HSE06 gives an As vacancy near the interface of pseudomorphic In0.5Al0.5As on In0.5Ga0.5As(001) (0.7 Å into the In0.5Ga0.5As from interface 1, at a site bonded to 1 Al + 1 Ga + 2 In) (remark: one site in one model; one charge is only metastable; this method missed its lab check) a vertical transition level relative to the valence band maximum of In<sub>0.5</sub>Ga<sub>0.5</sub>As, q = +1 → 0 of 1.20 eV, a relaxation energy after the vertical transition from charge +1 to 0 of 0.43 eV, a vertical transition level relative to the valence band maximum of In<sub>0.5</sub>Ga<sub>0.5</sub>As, q = 0 → +1 of 0.37 eV, a relaxation energy after the vertical transition from charge 0 to +1 of 0.41 eV and a ΔQ (+1/0) of 5.8 amu^½ Å.